Simulation summary

[rev-vdW-DF2] C₂H₅* → CH₃CH* + H* on Al/Co-terminated CoAl(110): C–H distance in the transition state, breaking bond = 1.65 Å, magnitude of the imaginary vibrational wavenumber at the saddle point, slab kept rigid = 685 cm⁻¹, total net Bader charge of the adsorbed species in the TS geometry = -0.63 e, ZPE correction to the forward barrier = -0.10 eV
[rev-vdW-DF2] step in which adsorbed (CH₃)₂NNH₂ and adsorbed O react to give adsorbed CH₃N(CH₂)NH₂ and adsorbed OH on W(110): C–H distance in the transition state, breaking bond = 1.44 Å, r(H···O) of the newly forming bond in the transition structure = 1.25 Å, magnitude of the imaginary vibrational wavenumber at the saddle point, slab kept rigid = 1279 cm⁻¹, total net Bader charge of the adsorbed species in the TS geometry = -1.07 e, ZPE correction to the forward barrier = -0.14 eV